3C-SiC (F-43m), Ba on C's site, charge +4, no free-carrier scattering, 1e20 defects/cm³
functional: HSE06 (partly with r2SCAN force constants) + T-matrix and Boltzmann transport
remark: the same calculation in r2SCAN missed its lab check on dopants that give free carriers; the defect's scattering is probably a little low; from a small supercell, whose images affect the defect strongly
reduction of the lattice thermal conductivity at 300 K: 72 %
added thermal resistivity at 300 K: 4.8 m K/kW